First-principles data

At the r²SCAN level, the BaYCuTe3(130) surface (Cmcm, No. 63) shows a specific surface energy of 0.3 J m⁻².

At the r²SCAN level, the SrMg5Al2(010) surface (Immm, No. 71) shows a specific surface energy of 0.7 J m⁻².

At the r²SCAN level, the Ba3Ag3Zn(001) surface (C2/m, No. 12) shows a specific surface energy of 0.5 J m⁻².

At the r²SCAN level, the (100) facet of yttrium orthoaluminate (YAlO3) (Pnma, No. 62) shows a specific surface energy of 1.8 J m⁻².

At the r²SCAN+rVV10 level, the (10-14) surface of AgScS2 (R3m) (remark: may be polar) shows a specific surface energy of 0.7 J m⁻².

According to r²SCAN, the In2SnTe(211) surface (I-42d, No. 122) has a specific surface energy of 0.4 J m⁻².

At the r²SCAN level, the BaCu2Te2(201) surface (Pnma, No. 62) shows a specific surface energy of 0.4 J m⁻².

According to r²SCAN, the B1 lithium chloride(210) surface has a specific surface energy of 0.3 J m⁻².

According to r²SCAN, the (221) surface of A15 Mo3Ga (Pm-3n) has a specific surface energy of 3.0 J m⁻².

At the r²SCAN level, the Ca2ZnO3(10-12) surface (P-3m1, No. 164) shows a specific surface energy of 0.7 J m⁻².

According to r²SCAN, the Sc4GeTe3(31-1) surface (C2/m, No. 12) has a specific surface energy of 0.5 J m⁻².

At the r²SCAN level, the (100) surface of Sr3SiO5 (P4/ncc) shows a specific surface energy of 1.0 J m⁻².

According to r²SCAN, the LuY3N4(201) surface (Cmmm, No. 65) has a specific surface energy of 1.2 J m⁻².

At the r²SCAN level, the ZrSnTe(001) surface (P4/nmm, No. 129) shows a specific surface energy of 0.4 J m⁻².

According to r²SCAN, the (111) surface of Cu2ZnSnTe2Se2 (C2) has a specific surface energy of 0.4 J m⁻².

According to r²SCAN+rVV10, the (310) surface of Mg2Ge2As3P (C2) has a specific surface energy of 0.9 J m⁻².

According to r²SCAN+rVV10, the BaSbO2Br(130) surface (Cmcm, No. 63) has a specific surface energy of 0.5 J m⁻².

According to r²SCAN, the Nb4Ru(01-15) surface (R-3m, No. 166) has a specific surface energy of 2.5 J m⁻².

At the r²SCAN level, the (10-13) surface of LiSc3Ru2 (P-3m1) shows a specific surface energy of 1.5 J m⁻².

At the PBEsol level, the ZrRhCu(001) surface (Cmcm, No. 63) shows a specific surface energy of 2.0 J m⁻².

At the r²SCAN level, the AgZnInSe3(105) surface (I-42d, No. 122) shows a specific surface energy of 0.4 J m⁻².

At the r²SCAN level, the Nb5Ir(001) surface (Cmmm, No. 65) shows a specific surface energy of 2.5 J m⁻².

According to r²SCAN, the MnFe6Si(110) surface (Cmmm, No. 65) has a specific surface energy of 2.4 J m⁻².

At the r²SCAN level, the Ru5Si3(001) surface (Pbam, No. 55) shows a specific surface energy of 2.3 J m⁻².

At the r²SCAN level, the SrRh2Al10(100) surface (Cmcm, No. 63) shows a specific surface energy of 1.1 J m⁻².

According to r²SCAN, the Gd(CN2)Cl(001) surface (P2_1/m, No. 11) has a specific surface energy of 0.3 J m⁻².

At the r²SCAN level, the CdIn5O8(111) surface (F-43m, No. 216) shows a specific surface energy of 0.8 J m⁻².

According to r²SCAN, the LaMnSi2(061) surface (Cmcm, No. 63) has a specific surface energy of 1.0 J m⁻².

According to r²SCAN+rVV10, the (103) surface of BaCdBi2 (I4/mmm) has a specific surface energy of 0.6 J m⁻².

According to r²SCAN+rVV10, the ordered CdGe0.5Si0.5As2(100) surface (I-4, No. 82) has a specific surface energy of 0.9 J m⁻².

At the r²SCAN level, the β-calcium(110) surface shows a specific surface energy of 0.5 J m⁻².

At the r²SCAN+rVV10 level, the Bi3SbS6(100) surface (P2_1/m, No. 11) shows a specific surface energy of 0.3 J m⁻².